Computed values

| crystal | case | theory | remark | result |
|---|---|---|---|---|
| 4L MoS2 in the AbA/CaC/AcA/CbC configuration | atomic planes listed from the bottom, A/B/C for anions and a/b/c for cations | optB86b-vdW | not checked against measurements; this method probably binds layers somewhat too strongly | per-interface interlayer cohesive energy 25.25 meV/Å^2 |
| parallel-oriented bilayer of GaSe-type InTe sliding with AbbA BccB as the initial and AbbA CaaC as the final stacking | atomic planes listed from the bottom, A/B/C for anions and a/b/c for cations | optB86b-vdW | not checked against measurements; sensitive to the choice of valence shells | interlayer BE 18.24 meV/Å^2; interlayer sliding barrier 25.51 meV per unit cell; barrier height per unit area along the sliding path 1.586 meV/Å^2; ideal interlayer shear strength 322 MPa |
| bilayer of GaSe-type Ga2SSe (Se-Ga-Ga-S from the bottom) on PtSe2 sliding from AbC AccA to AbC BaaB stacking | stacking listed bottom to top, anions in uppercase, layers strained to a common in-plane lattice constant | rev-vdW-DF2 | not checked against measurements; sensitive to the choice of valence shells | interlayer binding energy (in AbC BaaB stacking) 17.79 meV/Å²; sliding barrier out of AbC BaaB stacking 18.89 meV per unit cell; sliding barrier per area (out of AbC BaaB stacking) 1.592 meV/Å²; sliding barrier per unit cell out of AbC AccA stacking 16.14 meV per unit cell; peak interlayer shear stress (out of AbC BaaB stacking) 363 MPa |
| an antiparallel bilayer of CdI2-type CaCl2 sliding from AbC AcB to AbC BaC stacking | sites lettered from the bottom, anions in capitals | optB86b-vdW | not checked against measurements; this method probably binds layers somewhat too strongly | interlayer BE 13.46 meV/Å^2; interlayer sliding barrier 16.90 meV per unit cell; barrier height per unit area along the sliding path 1.180 meV/Å^2 |
| 3-layer stack of WSi2N4 in AbBcBbA BcCaCcB CbBaBbC stacking | atomic planes listed from the bottom, A/B/C for anions and a/b/c for cations | optB86b-vdW | not checked against measurements; this method probably binds layers somewhat too strongly | per-interface interlayer cohesive energy 28.77 meV/Å^2 |
| 4L WSe2 (AbA BaB AbA BaB) | atomic planes listed from the bottom, A/B/C for anions and a/b/c for cations | optB86b-vdW | not checked against measurements; sensitive to the choice of valence shells | per-interface interlayer cohesive energy 25.40 meV/Å^2 |
| sliding vdW heterobilayer (top layer MgBr2, bottom layer SnSe2, 0° twist, initial stacking AbC AbC, final stacking AbC BcA) | stacking listed bottom to top, anions in uppercase, layers strained to a common in-plane lattice constant | optB86b-vdW | not checked against measurements; sensitive to the choice of valence shells | interlayer binding energy (AbC AbC stacking) 17.08 meV/Å^2; sliding barrier out of AbC AbC stacking 15.04 meV per unit cell; sliding barrier per unit area out of AbC AbC stacking 1.185 meV/Å^2; ΔE_slide out of AbC BcA stacking 9.89 meV per unit cell; maximum interlayer shear stress for sliding out of AbC AbC stacking 252 MPa |
| van der Waals heterostructure of monolayer PtS2 on polar monolayer Al2Te3 (α-In2Se3 structure) | PtS2 (2×2) rotated 30° on the six-coordinate face of the polar monolayer (√3×√3), the latter strained to match and polarized away from the interface | optB86b-vdW | not checked against measurements; sensitive to the choice of valence shells | interlayer BE 17.49 meV/Å^2; d_int (distance between the layers' facing atomic planes) 3.430 Å |
| bilayer of GaSe-type GaInS2 (S-In-Ga-S from the bottom) on GaSe-type GaInS2 (S-Ga-In-S from the bottom) sliding from AbbA BaaB to AbbA CbbC stacking | atomic planes listed from the bottom, A/B/C for anions and a/b/c for cations | rev-vdW-DF2 | not checked against measurements; this method probably binds layers somewhat too strongly | interlayer binding energy (in AbbA BaaB stacking) 15.96 meV/Å²; per-cell sliding energy barrier out of AbbA BaaB stacking 15.00 meV per unit cell; sliding barrier per area (out of AbbA BaaB stacking) 1.242 meV/Å²; barrier to interlayer sliding starting from AbbA CbbC stacking 13.84 meV per unit cell |
| trilayer with MoSe2 (AbA) at the bottom, MoSe2 (BaB) in the middle and WSe2 (AbA) on top | stacking listed bottom to top, anions in uppercase, layers strained to a common in-plane lattice constant | optB86b-vdW | not checked against measurements; sensitive to the choice of valence shells | per-interface interlayer cohesive energy 25.35 meV/Å^2 |
| antiparallel bilayer of WS2 on MoS2 sliding from AbA BaB to AbA CbC stacking | stacking listed bottom to top, anions in uppercase, layers strained to a common in-plane lattice constant | rev-vdW-DF2 | not checked against measurements; this method probably binds layers somewhat too strongly | interlayer adhesion energy in AbA BaB stacking 22.59 meV/Å^2; activation energy for sliding away from AbA BaB stacking 23.25 meV per unit cell; area-normalized sliding barrier from the AbA BaB state 2.677 meV/Å^2; lateral sliding barrier from the AbA CbC-stacked structure 5.40 meV per unit cell |